Experiment gives MnSi (P213) a saturation moment per atom of 0.2 μB (B20, spontaneous moment per Mn; helimagnetic in zero field). revPBE gives B20 MnSi a magnetic moment of 0.48 μB per atom.
revPBE predicts that orthorhombic FeCoPdCu (Pmmm) has a magnetic moment of 1.24 μB per atom.